Density, by material and method

Be (P63/mmc). Calculations give 1.9 g/cm³ with r²SCAN+rVV10, 1.89 g/cm³ with PBE, 1.89 g/cm³ with r2SCAN and 1.905 g/cm³ with PBEsol. Experiment gives 1.85 g/cm³ (HCP, 298 K).

tetragonal BiOI (P4/nmm). Calculations give 7.58 g/cm³ with r2SCAN, 7.662 g/cm³ with rVV10, 7.89 g/cm³ with optB86b-vdW, 8.005 g/cm³ with PBE+D3(BJ), 7.83 g/cm³ with r²SCAN+D4, 7.917 g/cm³ with r²SCAN+D3(BJ), 7.63 g/cm³ with r²SCANh and 7.94 g/cm³ with r²SCAN+rVV10. Experiment gives 7.92 g/cm³, 8.01 g/cm³ (tetragonal) and 7.922 g/cm³ (tetragonal, 298 K).

spinel Zn2SnO4. Calculations give 6.433 g/cm³ with PBEsol and 6.458 g/cm³ with r2SCAN. Measurements give 6.393 g/cm³ (spinel, X-ray density).

brezinaite (Cr3S4) (C2/m). Calculations give 3.981 g/cm³ with PBE, 4.07 g/cm³ with r²SCAN+rVV10 and 4.03 g/cm³ with r2SCAN. Experiment gives 4.16 g/cm³ and 4.11 g/cm³ (brezinaite).

AlTi4N3 MAX phase. Calculations give 4.81 g/cm³ with r2SCAN, 4.747 g/cm³ with PBE, 4.83 g/cm³ with r²SCAN+rVV10 and 4.89 g/cm³ with PBEsol. In the lab it is 4.7 g/cm³ (413 MAX phase) and 4.6 g/cm³ (polycrystal, less than 1 vol% TiN).

cubic Y2O3 (Ia-3). Calculations give 5.05 g/cm³ with HSE06, 4.955 g/cm³ with PBE, 5.06 g/cm³ with r²SCAN+rVV10, 5.08 g/cm³ with r²SCAN0, 5.02 g/cm³ with r2SCAN, 5.121 g/cm³ with PBEsol, 5.02 g/cm³ with r²SCAN+U and 5.06 g/cm³ with r²SCAN+U+rVV10. In the lab it is 5.03 g/cm³ (cubic, X-ray density).

α-KAlH4. Calculations give 1.28 g/cm³ with r2SCAN and 1.32 g/cm³ with r²SCAN+rVV10. Experiment gives 1.24 g/cm³.

monoclinic ZnCl2. Calculations give 3.16 g/cm³ with r²SCAN+rVV10. In the lab it is 2.98 g/cm³ (γ, calculated from lattice parameters).

U2SiO8·2H2O (Fddd). Calculations give 5.13 g/cm³ with r2SCAN and 5.21 g/cm³ with r²SCAN+rVV10. Measurements give 5.088 g/cm³ (soddyite, from X-ray cell).

K2EuGeSe5 (P21/c). Calculations give 4.53 g/cm³ with r²SCAN+rVV10. Experiment gives 4.404 g/cm³ (monoclinic, 167 K, calculated from X-ray cell).

tetragonal BiOBr (P4/nmm). Calculations give 8.056 g/cm³ with PBE+D3(BJ), 6.87 g/cm³ with PBE, 7.98 g/cm³ with optB86b-vdW, 7.69 g/cm³ with r2SCAN, 8.52 g/cm³ with LDA, 8.02 g/cm³ with vdW-DF3-opt2, 7.24 g/cm³ with HSE06 and 7.996 g/cm³ with PBEsol. Measurements give 8.08 g/cm³ (tetragonal, 298 K), 8.1 g/cm³ and 8.082 g/cm³ (tetragonal, E0_1 type).

Nd3Ga5O12 garnet. Calculations give 6.56 g/cm³ with r2SCAN. Experiment gives 6.614 g/cm³ (garnet, cubic, 293 K, X-ray) and 6.57 g/cm³ (garnet).

spinel MgV2O4 (Fd-3m). Calculations give 4.32 g/cm³ with r²SCAN+rVV10, 4.27 g/cm³ with r2SCAN, 4.27 g/cm³ with SCAN and 4.23 g/cm³ with PBE. In the lab it is 4.31 g/cm³ (magnesiocoulsonite, spinel, natural mineral) and 4.246 g/cm³ (spinel, X-ray density).

Li2CrO4 (R-3). Calculations give 2.47 g/cm³ with r2SCAN and 2.47 g/cm³ with r²SCAN+U. Measurements give 2.426 g/cm³ (phenacite structure).

NaCl-type RaS. Calculations give 5.89 g/cm³ with PBE, 6 g/cm³ with r²SCAN+rVV10 and 5.9 g/cm³ with r2SCAN. In the lab it is 6.03 g/cm³.

CaMg5(CO3)(PO4)3(OH) (P-1). Calculations give 3.06 g/cm³ with r²SCAN+rVV10. Experiment gives 3.01 g/cm³ (heneuite, calculated from X-ray cell).